Relaxed structures from a DFT study of an ordered monolayer of the alkene C20H40 (Ge-H* + R-CH=CH2 → Ge-CH2CH2R*, R = octadecyl) on Ge(111), with one H on each top Ge atom

They can include metastable forms, forms that only their symmetry keeps from distorting, and reference structures, such as a clean host or a free molecule. Many lattices were held, and may come from another functional. Learned potentials proposed many of the starting structures, and made any amorphous part.

A slab (40 C, 18 Ge and 86 H atoms), relaxed in rev-vdW-DF2 with the first 9 atoms held:
144
Lattice="1.9999 10.3921 0 -3.9999 0 0 0 0 54" pbc="T T F"
H 0 0 1
H -2 3.464 1
H 0 6.928 1
Ge 0 0 2.541
Ge -2 3.464 2.541
Ge 0 6.928 2.541
Ge 0 2.309 3.358
Ge -2 5.773 3.358
Ge 0 9.237 3.358
Ge 0.001 2.305 5.82
Ge -1.998 5.767 5.828
Ge -0.011 9.233 5.816
Ge -1.999 1.147 6.655
Ge 0.003 4.61 6.676
Ge -2.014 8.083 6.661
Ge -2.004 1.13 9.114
Ge 0.004 4.586 9.147
Ge -2.023 8.09 9.126
Ge -0.027 6.917 9.899
Ge -1.991 3.428 9.969
Ge 1.996 10.388 9.975
H -0.064 6.956 11.46
C -3.92 0.097 11.986
C -1.97 3.34 11.976
H -2.859 0.269 12.231
H -0.461 1.02 12.25
H -2.62 2.494 12.256
H -0.942 3.07 12.276
H 0.614 4.955 12.262
H -1.708 5.434 12.492
H -1.943 8.373 12.476
H 0.473 9.134 12.513
C -2.424 4.611 12.683
C 1.533 9.301 12.775
C -2.602 4.424 14.192
H 0.138 6.175 14.335
C 1.651 9.467 14.302
H -1.833 0.666 14.407
H 0.63 3.644 14.369
H -0.17 1.23 14.596
H -1.667 4.035 14.64
H -1.294 9.331 14.607
H -2.182 6.449 14.809
H 1.09 8.644 14.779
C -0.86 0.407 14.868
C 0.987 5.721 14.887
C -1.023 0.364 16.39
H -0.267 4.857 16.422
C 0.595 5.55 16.354
H -0.539 7.391 16.435
H -2.438 1.999 16.517
H 0.259 9.955 16.651
H -0.759 2.478 16.793
H -0.061 0.066 16.854
H -2.58 5.061 16.906
C -1.497 1.68 17.008
C 0.24 6.873 17.031
H 1.124 7.539 17.014
C -1.721 1.584 18.519
H -1.151 6.081 18.487
C -0.248 6.721 18.47
H -1.31 8.607 18.534
H -2.453 0.78 18.726
H -3.145 3.209 18.66
H -0.779 1.266 19.009
H -1.471 3.689 18.965
H 0.516 6.183 19.064
C -0.562 8.058 19.141
H 0.347 8.691 19.141
C -2.209 2.885 19.157
H -1.998 7.297 20.57
C -1.078 7.914 20.572
H -2.107 9.818 20.65
C -2.45 2.77 20.663
H 0.122 4.391 20.798
H -3.185 1.965 20.857
H -2.207 4.875 21.111
H -1.514 2.45 21.161
H -0.338 7.351 21.174
C -2.944 4.07 21.301
C -1.37 9.251 21.253
H -0.449 9.867 21.26
H 1.181 8.495 22.671
C -1.891 9.1 22.681
H -0.899 0.622 22.778
C -3.194 3.957 22.805
H -0.622 5.579 22.929
H 0.069 3.153 22.996
H 1.047 6.064 23.248
H -2.261 3.638 23.309
H -1.16 8.521 23.279
C -0.166 0.042 23.375
H -3.24 0.648 23.385
C 0.309 5.259 23.436
H 0.385 9.672 24.791
C 1.313 10.278 24.803
H -1.696 1.798 24.904
C 0.052 5.149 24.939
H -0.684 4.344 25.127
H -1.376 6.771 25.057
H -3.016 4.831 25.447
H 0.292 7.255 25.387
H -1.955 9.697 25.398
C -0.963 1.218 25.499
H -0.037 1.825 25.511
C -0.448 6.45 25.569
H -2.412 0.453 26.913
C -1.484 1.058 26.927
H -2.491 2.972 27.032
C -0.713 6.332 27.069
H -1.45 5.525 27.249
H -2.141 7.956 27.194
H -0.752 0.475 27.521
H -0.475 8.434 27.54
C -1.76 2.389 27.628
H -0.834 2.994 27.647
H 0.216 6.011 27.58
C -1.216 7.628 27.707
H -3.214 1.615 29.031
C -2.287 2.221 29.052
H 0.694 4.127 29.18
C -1.49 7.493 29.205
H 1.096 9.127 29.342
H -2.233 6.688 29.369
H -1.557 1.634 29.643
H -0.566 7.157 29.715
H -1.237 9.584 29.709
C -2.566 3.544 29.764
H -1.644 4.157 29.779
C -1.987 8.782 29.859
H 0.003 2.745 31.17
C -3.082 3.365 31.193
H -0.127 5.274 31.339
C -2.279 8.634 31.354
H 0.967 7.838 31.497
H 0.312 10.291 31.505
H -2.34 2.789 31.779
H -0.014 0.335 31.914
C 0.623 4.688 31.898
H -1.367 8.282 31.871
H -2.469 5.307 31.979
C 1.229 9.929 31.998
H 0.232 4.529 32.915
H 1.003 9.793 33.067

A slab (40 C, 18 Ge and 86 H atoms), relaxed in rev-vdW-DF2 with the first 9 atoms held:
144
Lattice="1.9999 10.3921 0 -3.9999 0 0 0 0 54" pbc="T T F"
H 0 0 1
H -2 3.464 1
H 0 6.928 1
Ge 0 0 2.541
Ge -2 3.464 2.541
Ge 0 6.928 2.541
Ge 0 2.309 3.358
Ge -2 5.773 3.358
Ge 0 9.237 3.358
Ge 0.002 2.308 5.827
Ge -2.006 5.77 5.819
Ge 0.004 9.233 5.817
Ge -1.997 1.146 6.666
Ge -0.008 4.622 6.671
Ge -1.995 8.079 6.656
Ge -2.008 1.129 9.132
Ge -0.016 4.636 9.142
Ge -1.987 8.081 9.116
Ge -2.021 3.447 9.9
Ge 0.015 6.946 9.974
Ge 1.996 10.381 9.973
H -2.059 3.417 11.462
C 0.041 7.013 11.988
C -1.948 10.257 11.978
H 1.455 9.367 12.236
H -0.899 10.021 12.23
H -1.486 5.49 12.255
H 1.084 7.198 12.296
H -0.54 7.908 12.269
H 0.101 1.992 12.439
H -1.499 1.266 12.527
H 0.156 4.91 12.505
C -0.511 5.776 12.689
C -0.436 1.08 12.764
C -0.689 5.971 14.198
C -0.282 0.928 14.29
H -2.019 4.271 14.366
H -1.431 6.776 14.375
H 0.24 9.729 14.44
H -3.22 1.07 14.57
H 0.258 6.329 14.646
H -2.092 9.169 14.581
H -0.835 1.753 14.774
H -0.338 3.928 14.785
C -1.137 4.686 14.896
C 1.226 9.99 14.873
C -1.473 4.853 16.379
C 1.106 10.031 16.398
H -2.64 3.033 16.48
H -2.315 5.564 16.488
H -0.293 8.385 16.542
H -1.609 0.436 16.68
H 1.395 7.919 16.789
H -1.922 10.331 16.837
H -0.615 5.315 16.905
H -0.96 2.846 16.997
C 0.653 8.709 17.019
C -1.831 3.528 17.055
C -2.264 3.662 18.515
C 0.452 8.796 18.534
H -3.331 1.779 18.586
H -3.163 4.307 18.575
H -0.958 7.16 18.684
H -0.284 9.593 18.759
H 0.724 6.688 18.952
H 1.399 9.117 19.013
H -1.654 1.681 19.137
H -1.475 4.187 19.089
C -2.561 2.316 19.177
C -0.016 7.484 19.167
C -3.031 2.434 20.628
H -0.038 0.519 20.707
H 0.045 3.044 20.666
C -0.229 7.58 20.68
H -1.646 5.95 20.83
H -0.967 8.377 20.896
H 0.036 5.471 21.092
H -2.275 2.994 21.213
H 0.714 7.901 21.163
H -2.362 0.477 21.266
C -3.288 1.083 21.297
C -0.701 6.269 21.312
C -3.767 1.204 22.744
H -0.702 1.796 22.772
C -0.91 6.361 22.824
H 1.261 9.663 22.838
H -2.339 4.741 22.971
H -1.641 7.163 23.046
H -0.661 4.247 23.228
H -3.025 1.784 23.328
H 0.037 6.672 23.307
H -1.065 9.658 23.406
C -2.002 10.248 23.425
C -1.39 5.051 23.452
H -1.429 0.576 24.885
C 1.508 10.378 24.868
C -1.596 5.14 24.965
H 0.537 8.445 24.97
H -3.025 3.521 25.109
H -2.324 5.944 25.19
H -1.348 3.026 25.372
H -0.647 5.449 25.446
H -3.755 0.571 25.453
H -1.792 8.443 25.545
C -2.077 3.831 25.593
C 1.271 9.033 25.557
C 0.773 9.169 26.996
H -0.166 9.756 27.005
C -2.289 3.923 27.105
H -0.198 7.237 27.105
H 0.287 2.299 27.246
H -3.018 4.727 27.324
H -2.037 1.814 27.525
H -1.342 4.236 27.588
H 1.504 9.76 27.583
C -2.771 2.616 27.735
H -2.526 7.238 27.68
C 0.536 7.827 27.69
C 0.041 7.967 29.129
H -0.904 8.545 29.138
C -2.996 2.719 29.244
H -0.906 6.024 29.253
H -0.411 1.087 29.384
H 0.27 3.521 29.45
H -2.736 0.615 29.688
H -2.054 3.038 29.732
H 0.768 8.57 29.708
H 0.766 6.049 29.824
C -0.178 6.627 29.832
C -3.478 1.415 29.882
C -0.674 6.769 31.272
H -1.615 7.35 31.275
C 0.278 1.526 31.388
H -1.627 4.812 31.404
H 0.875 10.255 31.541
H -0.47 2.317 31.575
H -2.793 1.864 31.884
H 0.054 7.368 31.852
H -1.439 9.811 31.881
C -0.192 0.213 32.013
H 0.041 4.847 32.018
C -0.897 5.423 31.961
H -1.277 5.546 32.987
H -0.382 0.318 33.093

A slab (40 C, 18 Ge and 86 H atoms), relaxed in rev-vdW-DF2 with the first 9 atoms held:
144
Lattice="1.9999 10.3921 0 -3.9999 0 0 0 0 54" pbc="T T F"
H 0 0 1
H -2 3.464 1
H 0 6.928 1
Ge 0 0 2.541
Ge -2 3.464 2.541
Ge 0 6.928 2.541
Ge 0 2.309 3.358
Ge -2 5.773 3.358
Ge 0 9.237 3.358
Ge -0.004 2.296 5.816
Ge -1.996 5.761 5.819
Ge -0.013 9.218 5.828
Ge -2.005 1.141 6.654
Ge 0.006 4.604 6.651
Ge -2.016 8.062 6.682
Ge -2.004 1.139 9.114
Ge -0.008 4.584 9.108
Ge -2.031 8.032 9.156
Ge -2.004 10.364 9.897
Ge -1.999 3.437 9.951
Ge -0.038 6.875 9.986
H -3.996 0.009 11.459
C -1.776 3.491 11.948
C -0.09 6.769 11.993
H -0.695 3.647 12.104
H -1.853 1.355 12.337
H -2.269 4.415 12.286
H 0.549 5.915 12.276
H -1.123 6.494 12.27
H 1.337 8.364 12.338
H -0.341 8.861 12.527
H -3.364 2.198 12.651
C 0.36 8.027 12.729
C -2.269 2.291 12.753
C -1.895 2.369 14.246
C 0.491 7.824 14.242
H -0.83 2.094 14.367
H -1.492 4.493 14.427
H 1.23 7.021 14.438
H 1.798 9.535 14.454
H -0.47 7.459 14.656
H -2.466 1.596 14.795
H -3.166 4.056 14.793
H 0.105 9.858 14.836
C -2.116 3.724 14.921
C 0.908 9.107 14.96
C -1.756 3.679 16.407
C 1.213 8.936 16.448
H -0.762 3.201 16.518
H -1.017 5.706 16.537
H -3.7 0.411 16.59
H -1.925 8.253 16.573
H -2.466 3.018 16.941
H 0.359 8.44 16.949
H -2.712 5.534 17.014
H -1.392 0.521 17.077
C -1.72 5.047 17.087
C 1.504 10.267 17.145
H -0.323 4.423 18.614
C -1.29 4.96 18.552
C 1.919 10.131 18.61
H -3.142 1.684 18.739
H -0.434 6.941 18.684
H -1.146 9.541 18.676
H -2.016 4.334 19.109
C -1.157 6.314 19.244
H -2.122 6.854 19.198
H 1.154 9.546 19.158
C 0.114 1.087 19.304
H -0.831 1.663 19.256
H 0.257 5.644 20.739
C -0.701 6.2 20.698
H -2.474 0.423 20.807
C -3.435 0.971 20.76
H 0.187 8.167 20.832
H -2.562 2.947 20.893
H -0.162 0.351 21.321
H -1.429 5.582 21.26
H -0.249 2.869 21.41
C -0.536 7.547 21.399
H -1.495 8.1 21.366
C -3.286 2.324 21.455
C -0.067 7.423 22.848
C -2.834 2.217 22.911
H 0.889 6.866 22.88
H -1.862 1.689 22.959
H -1.998 4.209 23.047
H 0.821 9.392 22.971
H -0.793 6.807 23.416
H -3.548 1.582 23.471
C 0.105 8.771 23.546
H -0.854 9.323 23.521
C -2.713 3.573 23.607
H 0.314 4.099 23.556
H 1.55 8.108 25.018
C 0.587 8.654 24.992
H -0.54 0.238 25.114
H -1.288 2.957 25.118
C -2.265 3.476 25.065
H -1.446 5.474 25.198
H -2.975 2.835 25.625
H -0.127 8.029 25.565
H -2.218 0.157 25.656
H 0.865 5.354 25.702
C 0.746 10.005 25.687
C -2.158 4.834 25.757
C 1.219 9.895 27.136
C -1.713 4.74 27.216
H -1.81 9.365 27.171
H 0.063 1.491 27.266
H -0.738 4.218 27.271
H -0.894 6.738 27.347
H 0.509 9.262 27.705
C -0.651 0.859 27.829
H -1.622 1.39 27.782
H -2.426 4.102 27.774
C -1.605 6.099 27.907
H -2.581 6.619 27.854
H -3.216 0.255 29.335
C -0.2 0.76 29.286
H -3.41 2.769 29.436
H -0.176 5.492 29.415
C -1.156 6.003 29.365
H -0.357 8.009 29.505
H -0.901 0.105 29.841
H -1.099 2.621 29.928
H -1.861 5.354 29.921
C -0.116 2.115 29.986
H -2.043 7.87 30.01
C -1.062 7.36 30.062
C 0.323 2.021 31.448
H -2.69 1.525 31.499
C -0.613 7.267 31.52
H -2.923 4.061 31.605
H 0.374 6.77 31.565
H 0.149 9.306 31.663
H -0.374 1.36 31.996
C 0.389 3.383 32.137
H -1.307 6.61 32.077
H -0.601 3.867 32.152
C -0.537 8.632 32.204
H -1.524 9.119 32.226
H -3.261 3.298 33.178
H -0.178 8.55 33.242

A slab (20 C, 12 Ge and 44 H atoms), relaxed in rev-vdW-DF2 with the first 6 atoms held:
76
Lattice="0 6.9281 0 -3.9999 0 0 0 0 54" pbc="T T F"
H 0 0 1
H -2 3.464 1
Ge 0 0 2.541
Ge -2 3.464 2.541
Ge 0 2.309 3.358
Ge -2 5.773 3.358
Ge 0 2.291 5.827
Ge -1.999 5.776 5.814
Ge 0 4.608 6.627
Ge -2.001 1.141 6.698
Ge -0.015 4.604 9.072
Ge -1.995 1.112 9.178
Ge -2.016 3.461 9.881
Ge -3.995 6.86 9.99
H -2.017 3.592 11.438
H -0.403 2.03 11.904
C -0.072 6.825 11.997
H -1.075 6.444 12.263
H -2.784 1.585 12.411
H -3.335 6.098 12.382
C -3.847 1.31 12.534
H -0.913 3.572 13.549
C -0.268 1.564 13.985
H -3.246 3.473 14.113
H -1.285 1.16 14.153
C -0.26 3.066 14.289
H -3.605 1.02 14.685
H -1.662 5.301 15.119
H -3.981 5.473 15.633
C -0.728 3.439 15.694
H -1.68 2.918 15.917
C -0.926 4.945 15.869
H -3.999 3.071 16.443
H -2.474 0.201 16.709
H -0.787 0.486 17.143
C -1.397 5.338 17.269
C -1.684 6.831 17.427
H -2.308 4.762 17.523
H -0.632 5.034 18.01
H -3.294 2.02 18.314
H -1.604 2.385 18.673
C -2.114 0.287 18.843
C -2.462 1.767 19
H -2.986 6.6 19.141
H -1.304 0.025 19.552
H -0.104 3.839 19.925
H -2.412 4.26 20.213
C -2.85 2.15 20.428
C -3.238 3.62 20.58
H -3.691 1.513 20.765
H -2.006 1.922 21.108
H -0.866 5.678 21.507
H -3.182 6.128 21.801
C -3.584 4.012 22.017
C -3.999 5.476 22.166
H -0.399 3.36 22.389
H -2.712 3.809 22.67
H -1.64 0.603 23.105
H -3.955 1.05 23.394
C -0.355 5.861 23.602
C -0.77 0.395 23.759
H -1.172 5.207 23.964
H -3.489 5.654 24.26
H -2.382 2.461 24.699
H -0.697 2.891 25.008
C -1.119 0.776 25.198
C -1.521 2.242 25.361
H -1.942 0.129 25.559
H -0.255 0.558 25.854
H -3.155 4.318 26.302
H -1.472 4.758 26.666
C -1.883 2.618 26.799
C -2.295 4.082 26.95
H -2.702 1.962 27.148
H -1.022 2.404 27.459
H -2.582 4.321 27.986

A slab (20 C, 12 Ge and 44 H atoms), relaxed in rev-vdW-DF2 with the first 6 atoms held:
76
Lattice="0 6.9281 0 -3.9999 0 0 0 0 54" pbc="T T F"
H 0 0 1
H -2 3.464 1
Ge 0 0 2.541
Ge -2 3.464 2.541
Ge 0 2.309 3.358
Ge -2 5.773 3.358
Ge -0.007 2.297 5.824
Ge -2.002 5.782 5.812
Ge -0.001 4.614 6.623
Ge -2.008 1.147 6.695
Ge -3.998 4.613 9.068
Ge -2.016 1.12 9.174
Ge -1.995 3.469 9.878
Ge -0.02 6.868 9.991
H -1.971 3.598 11.436
C -0.016 6.805 12.002
H -0.235 2.028 12.086
H -2.576 1.466 12.19
H -3.328 6.002 12.322
H -1.032 6.519 12.329
C -3.6 1.243 12.541
H -2.286 3.12 13.849
H -3.986 3.568 13.955
C -3.622 1.441 14.06
C -3.226 2.885 14.386
H -2.923 0.731 14.545
H -0.627 1.216 14.465
H -1.82 4.948 15.389
H -3.516 5.323 15.714
C -3.03 3.22 15.862
C -2.669 4.695 16.056
H -2.23 2.581 16.284
H -3.947 2.982 16.435
H -1.224 6.869 16.934
H -2.91 0.222 17.382
C -2.303 5.076 17.49
C -2.009 6.567 17.657
H -1.423 4.486 17.813
H -3.126 4.787 18.172
H -0.575 1.862 18.512
H -2.259 2.073 19.005
C -1.568 0.022 19.069
C -1.329 1.521 19.248
H -0.646 6.395 19.33
H -2.335 6.615 19.796
H -3.924 3.766 20.1
H -1.607 3.936 20.609
C -0.868 1.901 20.655
C -0.664 3.404 20.842
H -3.928 1.367 20.892
H -1.612 1.54 21.394
H -3.274 5.662 21.689
C -0.199 3.787 22.246
H -0.957 5.816 22.204
C -0.008 5.293 22.432
H -3.25 3.264 22.476
H -0.933 3.417 22.989
H -2.629 0.63 23.287
H -0.31 0.771 23.807
C -3.541 5.675 23.836
C -3.359 0.252 24.031
H -2.59 5.156 24.061
H -0.271 5.297 24.579
H -1.971 2.509 24.884
C -2.889 0.63 25.436
H -3.65 2.659 25.409
C -2.7 2.134 25.63
H -1.938 0.109 25.657
H -3.618 0.253 26.18
H -1.304 4.411 26.478
C -2.222 2.512 27.032
H -2.975 4.561 27.06
H -1.274 1.984 27.245
C -2.028 4.017 27.211
H -2.949 2.139 27.778
H -1.654 4.265 28.216

A slab (20 C, 12 Ge and 44 H atoms), relaxed in rev-vdW-DF2 with the first 6 atoms held:
76
Lattice="0 6.9281 0 -3.9999 0 0 0 0 54" pbc="T T F"
H 0 0 1
H -2 3.464 1
Ge 0 0 2.541
Ge -2 3.464 2.541
Ge 0 2.309 3.358
Ge -2 5.773 3.358
Ge -0.006 2.304 5.815
Ge -2.002 5.784 5.82
Ge -0.002 4.61 6.638
Ge -2.006 1.161 6.684
Ge -0.01 4.597 9.087
Ge -2.008 1.18 9.158
Ge -0.008 6.892 9.897
Ge -2.009 3.5 9.986
H -0.013 6.791 11.458
H -1.765 1.379 12.015
C -1.934 3.528 12.004
H -0.9 3.805 12.272
H -3.375 1.957 12.404
H -2.591 4.338 12.366
C -2.303 2.163 12.58
H -1.447 6.814 13.695
C -1.982 1.937 14.061
H -3.119 0.094 14.214
H -0.954 2.29 14.274
C -2.087 0.448 14.405
H -2.651 2.539 14.706
H -0.831 5.093 15.287
C -1.672 0.078 15.828
H -2.521 5.011 15.791
C -1.553 5.494 16.027
H -0.699 0.553 16.062
H -2.395 0.498 16.555
H -0.081 3.273 16.882
H -1.777 3.035 17.314
C -1.11 5.095 17.434
C -0.864 3.594 17.597
H -0.185 5.645 17.695
H -1.873 5.423 18.167
H -3.289 1.454 18.504
H -0.987 1.114 18.852
C -0.449 3.207 19.016
C -0.123 1.722 19.182
H -3.568 3.809 19.316
H -1.258 3.484 19.721
H -2.512 6.567 20.125
H -0.207 6.161 20.416
C -3.753 1.341 20.615
C -3.376 6.796 20.779
H -2.91 1.974 20.958
H -0.602 1.579 21.287
H -1.764 4.728 21.73
H -3.456 4.297 22.006
C -3.035 6.41 22.218
C -2.637 4.943 22.378
H -2.212 0.127 22.585
H -3.903 6.627 22.871
H -1.034 2.874 23.329
H -2.723 2.444 23.623
C -2.302 4.558 23.819
C -1.901 3.092 23.984
H -1.483 5.206 24.189
H -3.174 4.773 24.466
H -0.29 1.03 24.923
H -1.974 0.599 25.234
C -1.551 2.715 25.424
C -1.15 1.248 25.587
H -0.727 3.361 25.781
H -2.414 2.936 26.081
H -3.502 6.111 26.506
H -1.176 5.654 26.883
C -0.784 0.87 27.023
C -0.358 6.336 27.163
H -3.972 1.532 27.375
H -1.646 1.071 27.686
H -0.06 6.094 28.196
